Relaxed structures from a DFT study of a free-standing (-111) film of 6 cation layers cut from monoclinic (P21/c) Hf0.5Zr0.5O2; Hf and Zr in alternate planes, bare, doped with 1 Mg for Hf and 1 O vacancy per 44 Å² cell

They can include metastable forms, forms that only their symmetry keeps from distorting, and reference structures, such as a clean host or a free molecule. Many lattices were held, and may come from another functional. Learned potentials proposed many of the starting structures, and made any amorphous part.

A film (11 Hf, 1 Mg, 47 O and 12 Zr atoms), relaxed in r2SCAN+rVV10:
71
Lattice="6.7262 0 0 3.2387 6.5365 0 0 0 31.8" pbc="T T F"
O 8.492 4.386 7.008
O 5.548 3.539 7.454
O 0.261 0.209 7.561
O 3.394 2.35 7.874
Zr 3.525 4.484 7.872
Hf 5.381 1.593 8.173
O 7.266 6.527 8.199
Zr 2.07 0.885 8.437
Hf 7.13 4.478 8.457
O 7.331 2.338 8.953
O 5.155 5.436 9.152
O 2.348 4.558 9.497
O 5.117 1.894 10.128
O 2.364 1.168 10.517
O 6.879 4.282 10.733
Zr 7.099 2.095 11.06
O 0.188 0.038 11.167
Hf 5.372 5.654 11.285
Zr 8.842 5.022 11.48
O 4.081 4.104 11.616
Hf 3.849 2.087 11.757
O 7.325 6.444 12.052
O 1.895 2.99 12.272
O 5.779 2.189 12.625
O 5.146 6.086 13.301
O 9.087 5.287 13.691
O 3.613 1.875 13.891
Zr 7.095 6.202 14.202
O 6.908 4.16 14.318
Hf 2.12 3.283 14.47
Zr 5.6 2.608 14.633
O 7.555 1.709 14.743
Hf 3.86 6.222 14.887
O 4.092 4.031 15.21
O 5.373 0.599 15.422
O 5.793 6.322 15.788
O 1.904 3.662 16.456
O 5.855 2.877 16.847
O 3.617 6.008 17.036
Zr 3.871 3.801 17.354
O 3.682 1.76 17.519
Hf 5.616 0.869 17.617
Zr 2.366 0.195 17.794
O 7.558 5.837 17.884
Hf 7.336 3.818 18.054
O 0.859 1.621 18.378
O 5.374 4.732 18.583
O 2.552 3.943 18.912
O 5.432 1.177 19.634
O 2.606 0.459 20.024
O 7.104 3.583 20.193
Zr 7.351 1.383 20.523
O 3.703 5.892 20.784
Zr 2.378 4.309 20.91
Hf 5.615 4.988 20.854
O 4.315 3.401 20.971
Hf 4.113 1.391 21.195
O 7.616 5.73 21.477
O 2.131 2.31 21.745
O 6.06 1.633 22.148
O 5.508 5.214 22.88
O 2.558 4.512 23.058
O 3.816 1.061 23.227
Zr 7.479 5.45 23.587
Hf 2.41 2.512 23.862
Mg 3.914 5.67 24.003
Zr 5.787 1.896 24.154
O 7.242 3.526 24.33
O 1.145 1.044 24.379
O 4.156 3.026 24.792
O 8.793 6.48 24.764

A film (11 Hf, 1 Mg, 47 O and 12 Zr atoms), relaxed in r2SCAN+rVV10:
71
Lattice="6.7262 0 0 3.2387 6.5365 0 0 0 32.2" pbc="T T F"
O 8.508 4.354 7.021
O 5.564 3.505 7.465
O 0.278 0.175 7.568
O 3.41 2.314 7.88
Zr 3.542 4.449 7.882
Hf 5.398 1.558 8.184
O 7.284 6.493 8.219
Zr 2.085 0.852 8.448
Hf 7.146 4.444 8.47
O 7.347 2.304 8.964
O 5.17 5.402 9.163
O 2.366 4.518 9.508
O 5.133 1.865 10.138
O 2.379 1.136 10.528
O 6.895 4.248 10.744
Zr 7.114 2.062 11.073
O 0.203 0.004 11.17
Hf 5.387 5.622 11.295
Zr 8.858 4.99 11.488
O 4.098 4.071 11.63
Hf 3.867 2.054 11.767
O 7.341 6.411 12.059
O 1.912 2.956 12.284
O 5.797 2.149 12.639
O 5.159 6.063 13.307
O 9.102 5.256 13.697
O 3.629 1.842 13.901
Zr 7.112 6.17 14.208
O 6.924 4.127 14.318
Hf 2.138 3.25 14.472
Zr 5.614 2.578 14.649
O 0.849 1.681 14.768
Hf 3.872 6.19 14.894
O 4.104 4.001 15.217
O 5.389 0.567 15.431
O 5.808 6.274 15.79
O 1.921 3.649 16.462
O 5.868 2.856 16.859
O 3.631 5.983 17.047
Zr 3.874 3.777 17.369
O 3.689 1.734 17.483
Hf 5.627 0.849 17.636
Zr 2.379 0.184 17.782
O 7.571 5.815 17.903
Hf 7.371 3.792 18.053
O 0.869 1.599 18.374
O 5.391 4.703 18.582
O 2.573 3.908 18.947
O 5.415 1.204 19.642
O 2.63 0.437 19.993
O 7.121 3.563 20.186
Zr 7.379 1.366 20.518
Hf 5.629 4.955 20.726
O 3.703 5.867 20.705
O 4.33 3.389 21.046
Zr 2.373 4.303 20.986
Hf 4.107 1.357 21.234
O 7.548 5.706 21.529
O 2.159 2.27 21.717
O 6.087 1.585 22.141
O 5.447 5.177 22.786
O 2.567 4.622 23.141
O 3.876 1.073 23.354
Mg 2.526 2.669 23.718
Zr 7.336 5.483 23.727
Zr 5.774 1.98 24.089
O 7.331 3.236 24.202
Hf 4.227 5.229 24.369
O 6.265 0.158 24.781
O 4.249 3.278 24.774
O 5.987 5.717 25.179

A film (11 Hf, 1 Mg, 47 O and 12 Zr atoms), relaxed in r2SCAN+rVV10:
71
Lattice="6.7262 0 0 3.2387 6.5365 0 0 0 32" pbc="T T F"
O 8.569 4.436 7.003
O 5.622 3.601 7.453
O 0.336 0.283 7.551
O 3.468 2.438 7.935
Zr 3.599 4.559 7.869
O 4.085 0.061 8.138
Hf 5.454 1.659 8.173
Zr 2.142 0.951 8.437
Hf 7.203 4.553 8.449
O 7.407 2.408 8.961
O 5.229 5.506 9.151
O 2.405 4.694 9.482
O 5.202 1.899 10.133
O 2.44 1.213 10.524
O 6.955 4.344 10.729
Zr 7.172 2.151 11.064
O 0.274 0.104 11.242
Hf 5.448 5.705 11.293
O 4.138 4.149 11.542
Zr 8.919 5.073 11.48
Hf 3.926 2.142 11.758
O 7.406 6.493 12.078
O 1.969 3.046 12.274
O 5.843 2.327 12.614
O 5.243 6.004 13.326
O 9.164 5.293 13.709
O 3.697 1.906 13.881
Zr 7.175 6.223 14.219
Hf 2.203 3.293 14.483
O 7.007 4.201 14.496
O 0.882 1.714 14.617
Zr 5.681 2.618 14.646
Hf 3.939 6.243 14.899
O 4.176 4.036 15.254
O 5.456 0.622 15.443
O 5.856 6.525 15.77
O 2.044 3.435 16.504
O 5.887 2.801 16.869
O 3.707 5.96 17.021
Zr 3.944 3.749 17.395
Hf 5.748 0.812 17.69
O 7.607 5.793 17.711
Zr 2.431 0.169 17.797
O 3.837 1.756 18.037
Hf 7.418 3.764 18.051
O 0.958 1.607 18.338
O 5.461 4.691 18.554
O 2.588 4.186 18.902
O 5.728 0.763 19.775
O 2.587 0.185 19.983
O 7.183 3.547 20.154
Mg 0.814 1.267 20.465
O 4.35 3.322 20.603
Zr 4.094 1.31 20.767
Hf 5.699 4.8 20.801
Zr 2.392 4.234 20.912
O 3.876 5.818 21.412
O 2.223 2.275 21.502
O 7.509 5.625 21.71
O 4.323 1.606 22.734
O 5.533 4.291 22.966
O 7.26 1.36 23.083
O 2.594 4.283 23.105
Hf 3.924 5.909 23.451
Hf 2.431 2.24 23.651
Zr 7.397 5.308 23.786
Zr 5.635 2.352 24.084
O 2.509 0.082 24.181
O 8.925 6.491 24.499
O 7.418 3.431 24.631
O 3.923 2.661 24.997

A film (11 Hf, 1 Mg, 47 O and 12 Zr atoms), relaxed in r2SCAN+rVV10:
71
Lattice="6.7262 0 0 3.2387 6.5365 0 0 0 32.2" pbc="T T F"
O 8.533 4.297 7.025
O 5.59 3.448 7.468
O 0.304 0.117 7.571
O 3.436 2.256 7.879
Zr 3.568 4.392 7.886
Hf 5.424 1.501 8.186
O 7.311 6.436 8.223
Zr 2.112 0.795 8.449
Hf 7.172 4.386 8.473
O 7.373 2.246 8.964
O 5.197 5.346 9.166
O 2.393 4.457 9.512
O 5.159 1.811 10.14
O 2.405 1.082 10.529
O 6.921 4.191 10.747
Zr 7.142 2.006 11.073
O 3.467 6.483 11.166
Hf 5.413 5.566 11.298
Zr 8.884 4.936 11.492
O 4.127 4.016 11.64
Hf 3.893 1.997 11.768
O 7.365 6.355 12.06
O 1.938 2.9 12.287
O 5.825 2.086 12.641
O 5.181 6.024 13.309
O 9.128 5.203 13.697
O 3.654 1.79 13.902
Zr 7.135 6.116 14.215
O 6.948 4.07 14.305
Hf 2.165 3.199 14.469
Zr 5.638 2.524 14.646
O 0.879 1.633 14.789
Hf 3.899 6.14 14.898
O 4.128 3.951 15.213
O 5.415 0.513 15.421
O 5.835 6.198 15.802
O 1.945 3.632 16.461
O 5.892 2.819 16.854
O 3.654 5.947 17.058
O 3.708 1.686 17.444
Zr 3.902 3.735 17.367
Hf 5.644 0.807 17.644
Zr 2.394 0.157 17.799
Hf 7.389 3.738 18.032
O 7.585 5.768 17.956
O 0.897 1.581 18.383
O 5.389 4.644 18.606
O 2.632 3.842 18.968
O 5.467 1.173 19.613
O 2.593 0.415 19.981
O 7.104 3.553 20.161
Zr 7.321 1.346 20.531
Hf 5.753 5.083 20.706
O 3.744 5.758 20.751
Zr 2.245 4.388 20.937
Mg 4.165 1.147 21.167
O 7.556 5.696 21.502
O 2.404 2.397 21.557
O 5.934 1.875 21.989
O 5.434 4.886 22.68
O 2.555 4.463 23.02
O 3.88 0.942 23.327
O 1.085 0.838 23.634
Hf 2.455 2.429 23.636
Zr 7.306 5.405 23.867
Zr 5.832 1.774 23.966
Hf 4.149 5.356 24.197
O 7.341 3.269 24.285
O 4.174 3.176 24.585
O 9.008 6.346 24.775
O 5.86 5.574 25.175

A film (11 Hf, 1 Mg, 47 O and 12 Zr atoms), relaxed in r2SCAN+rVV10:
71
Lattice="6.7262 0 0 3.2387 6.5365 0 0 0 32.1" pbc="T T F"
O 8.547 4.314 6.98
O 5.605 3.465 7.424
O 0.319 0.132 7.526
O 3.452 2.269 7.825
Zr 3.583 4.407 7.84
Hf 5.439 1.517 8.14
O 7.329 6.451 8.188
Zr 2.126 0.812 8.404
Hf 7.187 4.402 8.429
O 7.387 2.262 8.918
O 5.211 5.362 9.121
O 2.411 4.464 9.468
O 5.173 1.836 10.093
O 2.42 1.101 10.483
O 6.936 4.209 10.701
Zr 7.156 2.024 11.027
O 3.481 6.501 11.111
Hf 5.427 5.585 11.251
Zr 8.898 4.956 11.445
O 4.143 4.036 11.603
Hf 3.907 2.017 11.721
O 7.379 6.376 12.011
O 1.952 2.92 12.24
O 5.84 2.097 12.595
O 5.193 6.058 13.259
O 9.142 5.23 13.648
O 3.668 1.815 13.856
O 6.961 4.095 14.245
Zr 7.149 6.142 14.166
Hf 2.179 3.226 14.42
Zr 5.651 2.553 14.597
O 0.895 1.662 14.751
Hf 3.912 6.168 14.848
O 4.141 3.98 15.162
O 5.429 0.541 15.371
O 5.85 6.216 15.753
O 1.956 3.674 16.408
O 5.904 2.853 16.802
O 3.668 5.981 17.008
Zr 3.915 3.769 17.315
O 3.719 1.719 17.382
Hf 5.657 0.841 17.592
Zr 2.406 0.192 17.746
O 7.598 5.804 17.912
Hf 7.4 3.773 17.98
O 0.91 1.616 18.33
O 5.401 4.679 18.553
O 2.645 3.873 18.916
O 5.477 1.217 19.558
O 2.605 0.452 19.926
O 7.117 3.59 20.109
Zr 7.332 1.384 20.477
Hf 5.765 5.121 20.652
O 3.754 5.797 20.694
Zr 2.257 4.425 20.882
Mg 4.175 1.185 21.113
O 7.567 5.734 21.448
O 2.415 2.434 21.503
O 5.944 1.912 21.935
O 5.444 4.924 22.625
O 2.566 4.501 22.965
O 3.89 0.98 23.272
O 1.095 0.876 23.58
Hf 2.466 2.466 23.581
Zr 7.316 5.442 23.811
Zr 5.843 1.811 23.912
Hf 4.16 5.393 24.143
O 7.352 3.307 24.229
O 4.184 3.214 24.53
O 9.019 6.383 24.72
O 5.871 5.612 25.12

A film (11 Hf, 1 Mg, 47 O and 12 Zr atoms), relaxed in r2SCAN+rVV10:
71
Lattice="6.7262 0 0 3.2387 6.5365 0 0 0 32.2" pbc="T T F"
O 8.492 4.434 7.013
O 5.546 3.593 7.456
O 0.26 0.269 7.56
O 3.392 2.418 7.911
Zr 3.523 4.544 7.878
O 4.016 0.049 8.169
Hf 5.379 1.649 8.175
Zr 2.067 0.94 8.441
Hf 7.127 4.54 8.459
O 7.331 2.397 8.961
O 5.152 5.494 9.158
O 2.335 4.654 9.495
O 5.122 1.914 10.133
O 2.363 1.211 10.526
O 6.878 4.335 10.737
Zr 7.097 2.146 11.064
O 0.194 0.094 11.216
Hf 5.371 5.701 11.299
Zr 8.841 5.073 11.488
O 4.068 4.147 11.58
Hf 3.852 2.134 11.76
O 7.325 6.489 12.077
O 1.893 3.039 12.278
O 5.772 2.288 12.619
O 5.155 6.053 13.327
O 9.086 5.307 13.708
O 3.619 1.906 13.889
Zr 7.089 6.23 14.229
O 6.922 4.2 14.435
Hf 2.128 3.305 14.466
Zr 5.605 2.623 14.645
O 7.541 1.728 14.669
Hf 3.862 6.25 14.91
O 4.099 4.047 15.235
O 5.375 0.622 15.444
O 5.776 6.467 15.802
O 1.959 3.537 16.483
O 5.827 2.849 16.855
O 3.622 5.973 17.045
Zr 3.879 3.777 17.376
Hf 5.64 0.831 17.679
Zr 2.341 0.199 17.841
O 3.72 1.769 17.829
O 7.518 5.799 17.782
Hf 7.368 3.769 18.02
O 0.866 1.634 18.323
O 5.388 4.681 18.595
O 2.559 4.131 18.95
O 5.556 0.794 19.715
O 2.395 0.253 20.097
O 7.135 3.479 20.155
Mg 7.34 1.468 20.481
Hf 5.745 4.849 20.729
O 4.283 3.411 20.891
Zr 2.265 4.121 20.964
Zr 4.178 1.261 21.135
O 7.574 5.596 21.521
O 2.149 2.23 21.704
O 6.058 1.514 22.102
O 5.27 5.325 22.649
O 2.613 4.48 23.027
O 3.854 1.03 23.245
Hf 2.409 2.469 23.743
Zr 7.284 5.441 23.809
Zr 5.839 1.783 24.036
O 7.228 3.372 24.012
O 1.111 0.986 24.308
Hf 4.138 5.407 24.283
O 4.161 3.191 24.646
O 8.916 6.338 24.766
O 5.908 5.477 25.187

A film (11 Hf, 1 Mg, 47 O and 12 Zr atoms), relaxed in r2SCAN+rVV10:
71
Lattice="6.7262 0 0 3.2387 6.5365 0 0 0 32.1" pbc="T T F"
O 8.526 4.328 7.001
O 5.583 3.478 7.442
O 0.297 0.145 7.547
O 3.43 2.282 7.848
Zr 3.561 4.419 7.862
Hf 5.417 1.531 8.162
O 7.306 6.464 8.206
Zr 2.105 0.824 8.422
Hf 7.165 4.414 8.449
O 7.365 2.275 8.937
O 5.189 5.374 9.14
O 2.388 4.477 9.489
O 5.15 1.85 10.113
O 2.397 1.113 10.502
O 6.914 4.22 10.721
Zr 7.135 2.035 11.047
O 3.459 6.512 11.132
Hf 5.406 5.596 11.266
Zr 8.876 4.965 11.467
O 4.122 4.048 11.624
Hf 3.882 2.029 11.742
O 7.357 6.387 12.026
O 1.93 2.931 12.261
O 5.817 2.103 12.612
O 5.175 6.069 13.274
O 9.117 5.245 13.67
O 3.644 1.823 13.877
O 6.937 4.104 14.247
Zr 7.126 6.153 14.18
Hf 2.151 3.237 14.456
Zr 5.627 2.571 14.608
O 0.871 1.668 14.773
Hf 3.896 6.172 14.859
O 4.116 3.99 15.171
O 5.405 0.552 15.397
O 5.837 6.207 15.769
O 1.921 3.704 16.436
O 5.882 2.86 16.801
O 3.639 5.986 17.009
Zr 3.902 3.773 17.329
O 3.688 1.714 17.365
Hf 5.628 0.849 17.547
Zr 2.375 0.17 17.766
Hf 7.346 3.801 18.025
O 7.613 5.831 17.982
O 0.844 1.609 18.327
O 5.397 4.701 18.513
O 2.649 3.828 18.942
O 5.39 1.38 19.552
O 2.567 0.527 19.907
O 7.131 3.617 20.132
Zr 7.375 1.452 20.437
Mg 5.678 5.11 20.608
O 3.633 5.935 20.63
Zr 2.242 4.512 20.834
Hf 4.099 1.205 21.1
O 2.454 2.481 21.527
O 7.557 5.814 21.451
O 5.907 1.931 21.943
O 5.44 5.021 22.613
O 2.501 4.534 22.959
O 3.845 1.07 23.222
O 1.07 0.98 23.589
Hf 2.422 2.571 23.645
Zr 7.231 5.451 23.758
Zr 5.818 1.867 23.949
Hf 4.157 5.473 24.06
O 7.311 3.371 24.294
O 4.147 3.26 24.554
O 8.963 6.474 24.658
O 5.829 5.696 25.099

A film (11 Hf, 1 Mg, 47 O and 12 Zr atoms), relaxed in r2SCAN+rVV10:
71
Lattice="6.7262 0 0 3.2387 6.5365 0 0 0 31.8" pbc="T T F"
O 8.51 4.406 6.993
O 5.564 3.566 7.443
O 0.277 0.247 7.548
O 3.41 2.398 7.91
Zr 3.541 4.521 7.859
O 4.032 0.026 8.149
Hf 5.397 1.625 8.168
Zr 2.084 0.919 8.431
Hf 7.146 4.515 8.44
O 7.347 2.373 8.953
O 5.171 5.469 9.139
O 2.351 4.637 9.475
O 5.139 1.885 10.127
O 2.38 1.186 10.515
O 6.896 4.309 10.722
Zr 7.11 2.12 11.061
O 0.21 0.069 11.208
Hf 5.389 5.675 11.274
Zr 8.86 5.04 11.469
O 4.084 4.121 11.551
Hf 3.868 2.113 11.754
O 7.346 6.464 12.055
O 1.911 3.012 12.271
O 5.786 2.272 12.62
O 5.177 6.013 13.3
O 9.103 5.275 13.691
O 3.634 1.879 13.881
Zr 7.117 6.201 14.19
O 6.942 4.174 14.428
Hf 2.142 3.271 14.478
O 7.553 1.695 14.662
Zr 5.616 2.615 14.655
Hf 3.883 6.211 14.877
O 4.1 4.02 15.242
O 5.392 0.595 15.426
O 5.8 6.436 15.749
O 1.954 3.473 16.496
O 5.854 2.822 16.879
O 3.656 5.963 17.019
Zr 3.84 3.754 17.433
Hf 5.65 0.813 17.601
O 7.538 5.77 17.712
Zr 2.392 0.139 17.766
O 3.733 1.722 17.78
Hf 7.411 3.77 18.092
O 0.873 1.566 18.381
O 5.403 4.673 18.642
O 2.547 4.076 18.948
O 5.545 0.786 19.665
O 2.522 0.288 19.966
O 7.123 3.439 20.204
Zr 0.682 1.293 20.526
Hf 5.65 4.793 20.769
O 4.237 3.337 20.89
Zr 4.115 1.348 21.03
Mg 2.299 4.169 20.971
O 7.424 5.759 21.567
O 3.994 5.854 21.671
O 2.123 2.067 21.8
O 6.096 1.691 22.027
O 5.827 4.284 23.001
O 2.146 4.273 23.111
O 4.015 1.218 23.169
Zr 7.348 5.724 23.56
Hf 3.952 5.314 23.659
Hf 2.373 2.313 23.811
Zr 5.708 2.286 23.874
O 2.194 0.037 24.295
O 5.918 0.008 24.349
O 4.001 3.354 24.614
O 7.41 2.566 24.807

A film (11 Hf, 1 Mg, 47 O and 12 Zr atoms), relaxed in r2SCAN+rVV10:
71
Lattice="6.7262 0 0 3.2387 6.5365 0 0 0 32.3" pbc="T T F"
O 8.557 4.365 7.02
O 5.592 3.578 7.492
O 0.317 0.244 7.555
Zr 3.568 4.546 7.902
O 3.452 2.429 7.989
O 4.037 0.025 8.073
Hf 5.424 1.615 8.196
Zr 2.124 0.955 8.42
Hf 7.201 4.516 8.456
O 7.362 2.368 8.962
O 5.214 5.484 9.151
O 2.404 4.769 9.529
O 5.174 1.713 10.167
O 2.385 1.17 10.484
O 6.938 4.282 10.682
Zr 7.12 2.089 11.09
Hf 5.412 5.614 11.152
O 0.335 0.046 11.508
O 4.131 4.113 11.627
Zr 8.831 5.058 11.609
Hf 3.852 2.052 11.839
O 1.916 3.027 12.232
O 7.062 6.371 12.233
O 5.772 2.225 12.594
O 9.171 5.257 13.686
O 3.626 1.957 13.891
O 6.884 4.173 14.323
Mg 7.198 6.21 14.389
O 0.826 1.642 14.541
Hf 2.079 3.289 14.489
Zr 5.603 2.639 14.642
Zr 3.73 6.224 15.056
O 4.08 4.049 15.274
O 5.392 0.622 15.498
O 5.683 6.381 15.708
O 1.888 3.575 16.478
O 5.843 2.857 16.869
O 3.565 5.965 17.113
Zr 3.849 3.753 17.399
O 3.663 1.735 17.562
Zr 2.362 0.16 17.735
Hf 5.581 0.865 17.656
O 7.529 5.804 17.845
Hf 7.333 3.784 18.076
O 0.84 1.587 18.372
O 5.368 4.706 18.588
O 2.526 3.921 18.954
O 5.402 1.18 19.662
O 2.596 0.448 20.014
O 7.088 3.546 20.207
Zr 7.354 1.346 20.513
O 3.662 5.86 20.676
Hf 5.599 4.96 20.785
O 4.298 3.376 21.037
Zr 2.335 4.329 20.989
Hf 4.101 1.338 21.23
O 7.536 5.702 21.542
O 2.125 2.269 21.774
O 6.057 1.553 22.149
O 5.351 5.311 22.78
O 2.567 4.52 23.126
O 3.857 1.097 23.333
Hf 2.403 2.536 23.827
Zr 7.275 5.473 23.874
Zr 5.828 1.823 24.125
O 7.22 3.403 24.171
O 1.106 1.015 24.307
Hf 4.149 5.447 24.367
O 4.159 3.242 24.737
O 8.916 6.407 24.847
O 5.909 5.549 25.28

A film (11 Hf, 1 Mg, 47 O and 12 Zr atoms), relaxed in r2SCAN+rVV10:
71
Lattice="6.7262 0 0 3.2387 6.5365 0 0 0 32.2" pbc="T T F"
O 8.476 4.39 7.017
O 5.516 3.59 7.448
O 0.235 0.282 7.541
Zr 3.488 4.562 7.902
O 3.953 0.066 8.02
O 3.374 2.469 8.073
Hf 5.356 1.654 8.16
Zr 2.042 0.937 8.424
Hf 7.096 4.562 8.446
O 7.307 2.404 8.957
O 5.135 5.504 9.154
O 8.984 4.836 9.484
O 5.141 1.797 10.136
O 2.303 1.177 10.51
O 6.845 4.285 10.733
Zr 7.076 2.113 11.057
Hf 5.357 5.658 11.321
O 3.991 4.098 11.449
O 0.189 0.09 11.471
Zr 8.773 5.057 11.52
Hf 3.838 2.08 11.71
O 7.298 6.492 12.003
O 1.87 2.974 12.281
O 5.749 2.43 12.634
O 5.226 5.694 13.355
O 3.609 1.798 13.843
O 8.832 5.097 13.778
Mg 7.044 6.314 14.155
Hf 2.234 3.172 14.42
O 7.497 1.752 14.598
Zr 5.484 2.4 14.65
Zr 3.897 6.139 14.807
O 4.09 3.926 15.18
O 5.37 0.552 15.376
O 5.771 6.25 15.74
O 1.833 3.629 16.365
O 5.846 2.843 16.77
O 3.582 5.928 16.973
Zr 3.832 3.755 17.336
O 3.664 1.71 17.38
Hf 5.593 0.803 17.551
Zr 2.35 0.145 17.686
O 7.547 5.789 17.889
Hf 7.321 3.761 17.991
O 0.826 1.563 18.281
O 5.354 4.672 18.516
O 2.523 3.823 18.878
O 5.383 1.228 19.552
O 2.58 0.449 19.942
O 7.079 3.542 20.135
Zr 7.336 1.346 20.426
O 3.635 5.848 20.527
Hf 5.587 4.957 20.7
Zr 2.319 4.329 20.908
O 4.291 3.384 20.997
Hf 4.091 1.342 21.133
O 7.522 5.706 21.454
O 2.111 2.269 21.687
O 6.048 1.513 22.061
O 5.317 5.375 22.681
O 2.555 4.534 23.034
O 3.842 1.11 23.244
Hf 2.386 2.544 23.733
Zr 7.26 5.49 23.773
Zr 5.806 1.834 24.034
O 7.188 3.416 24.014
O 1.09 1.042 24.267
Hf 4.132 5.465 24.279
O 4.143 3.256 24.643
O 8.897 6.416 24.756
O 5.898 5.545 25.183

A film (11 Hf, 1 Mg, 47 O and 12 Zr atoms), relaxed in r2SCAN+rVV10:
71
Lattice="6.7262 0 0 3.2387 6.5365 0 0 0 32.2" pbc="T T F"
O 8.547 4.383 7.021
O 5.603 3.533 7.459
O 0.318 0.197 7.566
O 3.45 2.333 7.863
Zr 3.583 4.472 7.88
Hf 5.438 1.584 8.177
O 7.329 6.517 8.232
Zr 2.125 0.876 8.447
Hf 7.184 4.466 8.469
O 7.384 2.328 8.954
O 5.21 5.427 9.165
O 2.41 4.521 9.508
O 5.17 1.909 10.13
O 2.416 1.171 10.525
O 6.932 4.276 10.741
O 0.24 0.028 11.137
Zr 7.15 2.091 11.066
Hf 5.423 5.654 11.3
Zr 8.894 5.025 11.477
O 4.143 4.104 11.653
Hf 3.91 2.084 11.759
O 7.373 6.444 12.043
O 1.948 2.987 12.278
O 5.843 2.138 12.638
O 5.184 6.148 13.311
O 9.14 5.3 13.673
O 3.658 1.892 13.892
O 6.944 4.153 14.236
Zr 7.157 6.208 14.196
Hf 2.157 3.296 14.431
Zr 5.633 2.612 14.652
O 0.907 1.737 14.853
Hf 3.88 6.242 14.895
O 4.102 4.053 15.207
O 5.418 0.603 15.381
O 5.909 6.258 15.825
O 8.628 3.857 16.419
O 5.841 2.959 16.792
O 3.663 6.076 17.02
Zr 3.905 3.894 17.317
Mg 5.682 1.03 17.488
O 3.656 1.815 17.486
Zr 2.285 0.373 17.712
Hf 7.358 3.683 17.987
O 0.885 1.729 18.328
O 5.694 4.916 18.423
O 2.477 4.269 18.809
O 5.444 1.036 19.535
O 2.591 0.475 19.909
O 7.118 3.544 20.129
Zr 7.299 1.34 20.438
O 4.308 3.383 20.681
Hf 5.648 4.981 20.697
O 3.737 5.875 20.752
Zr 2.356 4.34 20.88
Hf 4.147 1.354 21.06
O 7.557 5.716 21.443
O 2.177 2.305 21.651
O 6.034 1.686 22.032
O 5.426 5.107 22.708
O 2.588 4.497 23.028
O 3.886 1.067 23.206
Hf 2.427 2.504 23.703
Zr 7.305 5.439 23.789
O 1.113 0.945 24.022
Zr 5.839 1.807 24.028
O 7.28 3.364 24.187
Hf 4.175 5.411 24.252
O 4.179 3.204 24.641
O 8.945 6.398 24.757
O 5.922 5.577 25.179

A film (11 Hf, 1 Mg, 47 O and 12 Zr atoms), relaxed in r2SCAN+rVV10:
71
Lattice="6.7262 0 0 3.2387 6.5365 0 0 0 32.2" pbc="T T F"
O 8.513 4.403 6.977
O 5.569 3.559 7.422
O 0.283 0.231 7.527
Zr 3.546 4.508 7.84
O 3.414 2.377 7.858
Hf 5.4 1.614 8.144
O 4.043 0.013 8.152
Zr 2.091 0.906 8.404
Hf 7.151 4.501 8.424
O 7.354 2.36 8.922
O 5.176 5.458 9.121
O 2.364 4.597 9.463
O 5.139 1.899 10.098
O 2.387 1.183 10.488
O 6.902 4.3 10.703
Zr 7.125 2.112 11.028
O 0.214 0.056 11.161
Hf 5.393 5.67 11.253
Zr 8.866 5.03 11.453
O 4.099 4.116 11.563
Hf 3.865 2.106 11.732
O 7.35 6.458 12.03
O 1.915 3.005 12.252
O 5.799 2.22 12.582
O 5.178 6.058 13.276
O 9.107 5.286 13.673
O 3.634 1.887 13.87
Zr 7.118 6.206 14.167
O 6.951 4.171 14.374
Hf 2.137 3.294 14.5
Zr 5.639 2.591 14.591
O 0.851 1.709 14.677
Hf 3.875 6.237 14.853
O 4.153 4.047 15.135
O 5.385 0.596 15.394
O 5.812 6.383 15.753
O 2.042 3.586 16.523
O 5.817 2.831 16.76
O 3.62 5.95 16.968
Zr 3.987 3.776 17.188
Hf 5.606 0.825 17.602
O 3.682 1.808 17.694
Zr 2.411 0.165 17.754
Mg 7.248 3.785 17.844
O 7.577 5.807 17.895
O 0.835 1.51 18.35
O 5.268 4.731 18.567
O 5.42 1.162 19.648
O 2.583 0.419 20.021
O 7.335 3.63 20.021
Zr 7.347 1.39 20.403
Hf 5.619 4.926 20.634
O 3.627 5.852 20.617
O 4.172 3.377 20.722
Zr 2.307 4.377 21.069
Hf 4.089 1.351 21.166
O 7.495 5.718 21.557
O 2.117 2.277 21.757
O 6.008 1.722 22.08
O 5.307 5.144 22.703
O 2.509 4.488 23.081
O 3.835 1.081 23.292
Hf 2.356 2.484 23.796
Zr 7.222 5.451 23.827
Zr 5.794 1.812 24.065
O 1.055 0.96 24.161
O 7.212 3.381 24.228
Hf 4.121 5.405 24.295
O 4.105 3.228 24.697
O 8.884 6.378 24.769
O 5.854 5.573 25.223
